* trigonal CaSb₂O₆(101̄2)/tetragonal ZnP₂(001): r²SCAN+rVV10 with HSE06 band edges valence band offset of the film with respect to the substrate -3.00 eV, conduction band offset of the film with respect to the substrate -0.320 eV
* bilayer with WS₂ on top of PtTe₂: HSE06 with r²SCAN's spin-orbit shift calculated energy gap of the bottom layer 0.646 eV, calculated energy gap of the top layer 2.04 eV
* Ni(111) coating on bixbyite-type In₂O₃(110): r²SCAN+rVV10 with HSE06 band edges ΦBn -0.128 eV
* cubic Rb₂PtCl₆(110) covered by cubic RbBr(100), fit 3: r²SCAN+rVV10 work of separation per unit area 0.131 J m-2, minimum distance across the interface d_min 3.23 Å, interface dipole barrier -0.319 eV
* bilayer with WSe₂ on top of Mo₀.₅W₀.₅Te₂: HSE06 with r²SCAN's spin-orbit shift calculated energy gap of the bottom layer 1.29 eV, calculated energy gap of the top layer 1.72 eV
* Fm-3m MgS(100) on Pnma Ca2GeO4(100): r²SCAN+rVV10 work of separation per unit area 0.606 J m-2, minimum distance across the interface d_min 2.11 Å, interface dipole barrier 2.20 eV
* Nb₃N₂ [R3̄c]: r²SCAN+rVV10 crystallographic density Dx 8.24 g/cm^3, E_hull (compound itself excluded from the hull) 32 meV atom⁻¹, atomisation energy per atom 7.18 eV per atom, DOS(EF) 0.50 per eV per atom
* cubic CaO(100) covered by cubic SrTl(110): r²SCAN+rVV10 (remark: this method failed a lab check: work of separation) work of separation per unit area 0.600 J m-2
* HfO [P6̄2m]: DFT-r2SCAN net magnetic moment μ 0.0 μB per atom
* bilayer with ZrSSe on top of PdSe₂: r²SCAN+rVV10 with HSE06 band edges (remark: this method failed a lab check: barrier for holes) valence band offset of the bottom layer with respect to the top layer 0.262 eV
* P6/mmm LaGa2(0001) on Pnma BaBr2(001): r²SCAN+rVV10 (remark: this method failed a lab check: work of separation) work of separation per unit area 0.606 J m-2
* cubic BaO(100) covered by fcc Ag(100), fit 2: r²SCAN+rVV10 (remark: this method failed a lab check: work of separation) work of separation per unit area 0.729 J m-2